Calculated properties

monoclinic Ni₃MnF₈ [#10] (-0.8% biaxial strain in the (001) plane) was studied in DFT (PBEsol), where its longest distance from F to its first shell of neighbours equals 2.067 Å and its strain normal to the (001) plane equals 1.146 %.
Within DFT (PBEsol), trigonal Sn₂GeSiO₈ [#143] is found to have an electron effective mass of 0.50 m_e.